Simulation summary

CdPbO2 (P4mm) was studied in rev-vdW-DF2 (remark: doubtful), where its conduction-band effective mass equals 0.69 mₑ.
Within r2SCAN meta-GGA, GaAl2N3 (C222) ((100) in-plane biaxial strain of +3%) is found to have a conduction-band effective mass of 0.27 mₑ.
YLuSi2O7 (C2) (-1.6% biaxial strain in the (001) plane) was studied in DFT (PBE), where its conduction-band effective mass equals 0.48 mₑ.
Within DFT (PBE), CaTlGaN2 (Cm) is found to have a conduction-band effective mass of 0.12 mₑ.
A sheet of Mo2SeS3 (uniaxial strain of +2.4% parallel to the shortest primitive vector, no Poisson relaxation) was studied in DFT (PBE), where its conduction-band effective mass equals 0.45 mₑ.
ScTaO4 (P2_1/c) was studied in DFT (PBE), where its conduction-band effective mass equals 1.40 mₑ.
AlGa2N3 (Cc) (-1.5% uniaxial deformation along [100]) was studied in DFT (PBE), where its conduction-band effective mass equals 0.22 mₑ.
Within optB86b-vdW, GaSc4N5 (R3m) is found to have a conduction-band effective mass of 0.31 mₑ.